Simulation summary

LDA gives InAl2PAs2 in I-4m2 a mean electron effective mass of 0.11 electron masses.
PBEsol predicts that AlBN2 in P-4m2 (biaxially strained by +2% in the (110) plane) (remark: doubtful) has a mean electron effective mass of 0.51 electron masses.
LDA gives ZnTe in F-43m (at 1 GPa) a mean electron effective mass of 0.09 electron masses. Experiment gives ZnTe (F-43m) at ambient pressure an electron mass of 0.12 m_e (weighted average over directions).
PBEsol predicts that antifluorite Li2Se has a mean electron effective mass of 0.37 electron masses.
PBEsol predicts that CsAu in Pm-3m (-3.6% uniaxial strain along [001]) has a mean electron effective mass of 0.22 electron masses.
PBEsol predicts that LiF (biaxially strained by +0.5% in the (111) plane) (remark: doubtful) has a mean electron effective mass of 1.09 electron masses.
r2SCAN gives Na2Te in Fm-3m a mean electron effective mass of 0.24 electron masses.
PBEsol gives ZnSe a mean electron effective mass of 0.09 electron masses. In the lab, it shows an electron mass of 0.16 m_e (298 K, density-of-states).
mBJ gives NaN3 in R-3m (under 2.5 GPa pressure) a mean electron effective mass of 1.76 electron masses.
WC gives wurtzite GeC in P63mc (at 3 GPa) a mean electron effective mass of 0.33 electron masses.
GLLB-SC gives BaMg2Sb2 in P-3m1 a mean electron effective mass of 0.34 electron masses.
LDA predicts that AlN has a mean electron effective mass of 0.31 electron masses.